First-principles data

Q: What does r²SCAN+rVV10 give for single Ta atom on freestanding monolayer h-BN with a tetravacancy (one B and its three nearest neighbours missing) (at the transition state for passing through)?
A: The deformation energy of the sheet is 0.10 eV.

Q: What does r²SCAN+rVV10 give for single Y atom on freestanding 1H-WS2 monolayer with two adjacent S column vacancies (four S atoms missing) (at the transition state for passing through)?
A: The deformation energy of the sheet is 3.51 eV.

Task: estimate the r²SCAN+rVV10 result for single Re atom on unsupported graphene with a six-carbon hole (one ring) functionalized with F, one per rim atom on all 6 rim atoms (at the transition state for passing through).
Answer: deformation energy of the sheet 2.46 eV

Q: What does r²SCAN+rVV10 give for one Br atom on free-standing graphene with a six-atom hole (one ring) whose 6 rim atoms are replaced by N (at the transition state for passing through) (remark: may not be converged)?
A: The deformation energy of the sheet is 0.03 eV.

Q: What does r²SCAN+rVV10 give for isolated Ru atom on defective free-standing ML 1T-HfSe2 (one V_Se, upper Se sublayer) (at the transition state for passing through)?
A: The deformation energy of the sheet is 1.11 eV.

Task: estimate the r²SCAN+rVV10 result for one Ti atom on free-standing pristine monolayer 1T-PtS2 (at the transition state for passing through).
Answer: deformation energy of the sheet 3.31 eV

Q: What does r²SCAN+rVV10 give for Ca single atom + V_Se(top) + V_Se(bottom), same column, in free-standing 1H-WSe2 monolayer (at the transition state for passing through)?
A: The deformation energy of the sheet is 4.70 eV.

Task: estimate the r²SCAN+rVV10 result for an isolated N atom on a suspended pristine bilayer of hexagonal SiO2 (at the transition state for passing through).
Answer: deformation energy of the sheet 0.03 eV and net spin moment 3 μB

Q: What does r²SCAN+rVV10 give for Zn adatom on a free-standing 1H-WSe2 monolayer with a nearest-neighbour Se divacancy in the top layer (at the transition state for passing through)?
A: The deformation energy of the sheet is 4.43 eV.

Task: estimate the r²SCAN+rVV10 result for one Al atom on free-standing single-layer trigonal-prismatic (1H) MoS2 with one top-face S vacancy, at 6% biaxial tensile strain (at the transition state for passing through).
Answer: deformation energy of the sheet 2.35 eV

Q: What does r²SCAN+rVV10 give for single Sn atom on freestanding GaS monolayer with one S vacancy in the top S layer (at the transition state for passing through)?
A: The deformation energy of the sheet is 5.03 eV.

Task: estimate the r²SCAN+rVV10 result for one Ga atom on free-standing monolayer 1H-WS2 with one S vacancy in the upper face (at the transition state for passing through).
Answer: deformation energy of the sheet 7.13 eV

Q: What does r²SCAN+rVV10 give for single Ru atom on suspended single-layer 1H-MoS2 with one V_S in the top face (at the transition state for passing through)?
A: The deformation energy of the sheet is 5.84 eV.

Q: What does r²SCAN+rVV10 give for one ruthenium atom on free-standing monolayer 1H-MoSe2 with a vacancy of one molybdenum and all its six selenium neighbours (at the transition state for passing through)?
A: The deformation energy of the sheet is 0.40 eV.

Task: estimate the r²SCAN+rVV10 result for single Pd atom on freestanding h-BN monolayer with a 21.8° tilt grain boundary of pentagon-heptagon (5-7) pairs containing N-N bonds (at the transition state for passing through).
Answer: deformation energy of the sheet 8.04 eV

Task: estimate the r²SCAN+rVV10 result for Na adatom on a free-standing 1H-WS2 monolayer with a nearest-neighbour S divacancy in the top layer (at the transition state for passing through).
Answer: deformation energy of the sheet 6.43 eV